{"formula": "AsRhS", "sg": "No. 198", "xc": "at 0 K, r2SCAN+rVV10", "largest clamped Pockels coefficient r [pm/V]": 0.29, "largest clamped n³r [pm/V]": 19.5, "clamped n³r over the permittivity along the field in the best direction [pm/V]": 0.98}
{"formula": "CdMg2Te5Zn2", "sg": "No. 119", "xc": "at 0 K, r2SCAN", "largest clamped Pockels coefficient r [pm/V]": 3.93, "largest clamped n³r over the permittivity along the field [pm/V]": 7.04, "clamped n³r in the best direction [pm/V]": 64.9}
{"formula": "O13Ta2Te4", "sg": "No. 7", "xc": "at 0 K, r2SCAN", "largest clamped Pockels coefficient r [pm/V]": 21.69, "largest clamped n³r over the permittivity along the field [pm/V]": 3.53, "clamped n³r in the best direction [pm/V]": 231.8}
{"formula": "Mg2CdTe3", "sg": "Cc", "xc": "at 0 K, r2SCAN+rVV10", "largest clamped Pockels coefficient r [pm/V]": 3.65, "largest clamped n³r [pm/V]": 49.1, "clamped n³r over the permittivity along the field in the best direction [pm/V]": 6.03}
{"formula": "CuGeNd3S7", "sg": "No. 173", "xc": "at 0 K, r2SCAN", "largest clamped Pockels coefficient r [pm/V]": 0.96, "clamped n³r over the permittivity along the field in the best direction [pm/V]": 1.02, "largest clamped n³r [pm/V]": 17.0}
{"formula": "CuInSiTe4", "sg": "No. 82", "xc": "at 0 K, r2SCAN+rVV10", "largest clamped Pockels coefficient r [pm/V]": 5.96, "largest clamped n³r [pm/V]": 203.1, "clamped n³r over the permittivity along the field in the best direction [pm/V]": 16.06}
{"formula": "AlCuTe4Zn2", "sg": "No. 121", "xc": "at 0 K, r2SCAN", "largest clamped Pockels coefficient r [pm/V]": 3.71, "clamped n³r over the permittivity along the field in the best direction [pm/V]": 8.42, "largest clamped n³r [pm/V]": 87.6}
{"formula": "defect chalcopyrite Al2CdTe4", "sg": "No. 82", "xc": "at 0 K, r2SCAN+rVV10", "largest clamped Pockels coefficient r [pm/V]": 4.48, "largest clamped n³r [pm/V]": 86.0, "clamped n³r over the permittivity along the field in the best direction [pm/V]": 8.95}
{"formula": "half-Heusler HfPtSn", "xc": "at 0 K, r2SCAN+rVV10", "largest clamped Pockels coefficient r [pm/V]": 0.55, "largest clamped n³r [pm/V]": 30.5, "clamped n³r over the permittivity along the field in the best direction [pm/V]": 1.65}
{"formula": "KO6SbW", "sg": "No. 46", "xc": "at 0 K, r2SCAN+rVV10", "largest clamped Pockels coefficient r [pm/V]": 12.57, "largest clamped n³r [pm/V]": 90.7, "clamped n³r over the permittivity along the field in the best direction [pm/V]": 6.33}
{"formula": "F2N5PS3", "sg": "No. 160", "xc": "at 0 K, r2SCAN+rVV10", "largest clamped Pockels coefficient r [pm/V]": 24.02, "largest clamped n³r [pm/V]": 133.0, "clamped n³r over the permittivity along the field in the best direction [pm/V]": 27.58}
{"formula": "AgAlTe2", "sg": "No. 122", "xc": "at 0 K, r2SCAN+rVV10", "largest clamped Pockels coefficient r [pm/V]": 4.28, "largest clamped n³r [pm/V]": 89.6, "clamped n³r over the permittivity along the field in the best direction [pm/V]": 9.52}
{"formula": "langbeinite-type Be3Ca2Cs2F12", "xc": "at 0 K, r2SCAN", "largest clamped Pockels coefficient r [pm/V]": 0.59, "largest clamped n³r over the permittivity along the field [pm/V]": 0.27, "clamped n³r in the best direction [pm/V]": 1.67}
{"formula": "(C2H7ON4)(C2N3)", "sg": "No. 15", "xc": "at 0 K, the Pockels tensor", "largest clamped Pockels coefficient r [pm/V]": 0.00, "clamped n³r over the permittivity along the field in the best direction [pm/V]": 0.00, "largest clamped n³r [pm/V]": 0.00}
{"formula": "AsAuS", "sg": "No. 29", "xc": "at 0 K, r2SCAN+rVV10", "largest clamped Pockels coefficient r [pm/V]": 2.95, "largest clamped n³r [pm/V]": 219.3, "clamped n³r over the permittivity along the field in the best direction [pm/V]": 10.65}
{"formula": "ordered Cd0.25Zn0.75S", "sg": "No. 215", "xc": "at 0 K, r2SCAN", "largest clamped Pockels coefficient r [pm/V]": 2.52, "largest clamped n³r over the permittivity along the field [pm/V]": 3.66, "clamped n³r in the best direction [pm/V]": 32.2}
{"formula": "Bi4O4Se3", "sg": "No. 8", "xc": "at 0 K, r2SCAN+rVV10", "largest clamped Pockels coefficient r [pm/V]": 17.24, "largest clamped n³r [pm/V]": 893.6, "clamped n³r over the permittivity along the field in the best direction [pm/V]": 18.78}
{"formula": "GaO3Sc", "sg": "No. 185", "xc": "at 0 K, r2SCAN", "largest clamped Pockels coefficient r [pm/V]": 1.41, "largest clamped n³r over the permittivity along the field [pm/V]": 0.76, "clamped n³r in the best direction [pm/V]": 11.8}
{"formula": "AlBS4Zn", "sg": "No. 82", "xc": "at 0 K, r2SCAN", "largest clamped Pockels coefficient r [pm/V]": 1.67, "largest clamped n³r [pm/V]": 19.6, "largest clamped n³r over the permittivity along the field [pm/V]": 2.49}
{"formula": "Ga2Se3", "sg": "No. 109", "xc": "at 0 K, r2SCAN", "largest clamped Pockels coefficient r [pm/V]": 1.78, "largest clamped n³r over the permittivity along the field [pm/V]": 2.95, "clamped n³r in the best direction [pm/V]": 21.4}
{"formula": "ordered GeSe0.5S0.5", "sg": "No. 26", "xc": "at 0 K, r2SCAN+rVV10", "largest clamped Pockels coefficient r [pm/V]": 7.53, "largest clamped n³r [pm/V]": 304.3, "clamped n³r over the permittivity along the field in the best direction [pm/V]": 15.77}
{"formula": "BO4V", "sg": "No. 82", "xc": "at 0 K, r2SCAN+rVV10", "largest clamped Pockels coefficient r [pm/V]": 4.20, "clamped n³r in the best direction [pm/V]": 27.4, "largest clamped n³r over the permittivity along the field [pm/V]": 3.66}
{"formula": "AsIn3P2", "sg": "No. 9", "xc": "at 0 K, r2SCAN+rVV10", "largest clamped Pockels coefficient r [pm/V]": 3.15, "clamped n³r in the best direction [pm/V]": 106.9, "largest clamped n³r over the permittivity along the field [pm/V]": 7.97}
{"formula": "BaSn3O4", "sg": "P-62c", "xc": "at 0 K, r2SCAN", "largest clamped Pockels coefficient r [pm/V]": 2.25, "clamped n³r over the permittivity along the field in the best direction [pm/V]": 2.37, "largest clamped n³r [pm/V]": 28.1}